Calculated properties

[r2SCAN meta-GGA] CoPdAs (P-62m): energy of formation = -0.2 eV/atom
[r2SCAN+U] BiFeO4 (No. 18): energy of formation = -1.3 eV/atom
[r2SCAN+rVV10] CrH(NH2)2 (No. 63): energy of formation = -0.4 eV/atom
[r2SCAN meta-GGA] K2AuAs (No. 63): energy of formation = -0.6 eV/atom
[DFT (PBE)] Rb2CaXeO6 (No. 225): energy of formation = -0.8 eV/atom
[r2SCAN meta-GGA] LiPd2F5 (No. 15): energy of formation = -1.7 eV/atom
[r2SCAN+rVV10] LaBi2I4Br (No. 11): energy of formation = -1.1 eV/atom
[r2SCAN+rVV10] B9O13Cl (No. 4): energy of formation = -2.5 eV/atom